DFT results

PET-MAD-S 1.6+D3(BJ) (machine-learned potential) predicts that Pb substituting for Cu in CuInSSe [I212121] (1 in 8) has a ΔE_sub of 1.2 eV.

MACE-MPA-0 (machine-learned potential) predicts that substitutional Pb on the Ag site (Pb_Ag) in triclinic AgTl2AsSe4 [No. 1] (substitution level 1/4) has a ΔE_sub of -0.6 eV.

PBEsol gives Se substituting for O (next to 1 Ge and 1 Hf) in Sr3HfGe2O9 [P-3m1] (1 in 27) a ΔE_sub of 5.6 eV.

BLYP gives Si substituting for In in Mg2Ni3In3 [P63/mcm] (1 in 12) (remark: doubtful: it includes the strain energy of another functional's geometry) a ΔE_sub of -0.4 eV.

LDA gives substitutional Hg on the In site (Hg_In) in rhombohedral InSbSnS [No. 160] (substitution level 1/8) (remark: doubtful: it includes the strain energy of another functional's geometry) a ΔE_sub of 0.7 eV.

r2SCAN gives substitutional Co on the Cu site (Co_Cu) in tetragonal Cu6GaO8 [No. 139] (substitution level 1/12) (remark: doubtful: the cells may be in different spin or electronic states, so their differences needn't come from the stated change) a ΔE_sub of -1.5 eV.

r2SCAN gives substitutional W on the Gd site (W_Gd) in M-type gadolinium tantalate (substitution level 1/4) a ΔE_sub of 8.3 eV.

PBEsol predicts that substitutional Hf on the Nb site (Hf_Nb) (site 2 of 4) in trigonal Nb4MoCN4 [No. 156] (substitution level 1/16) has a ΔE_sub of -0.3 eV.